Calculated properties

r2SCAN+rVV10 gives the reaction Sb (adatom) + As (top layer) → Sb (top layer) + As (adatom) (incorporation of an adatom) on clean (110)-oriented InAs surface (lateral cell area of 1.57 nm²) a mean length of the bonds between the antimony adatom and neighbouring substrate atoms of 2.97 angstrom and an average distance from the top-layer Sb atom to its bonded host neighbors of 2.80 angstrom.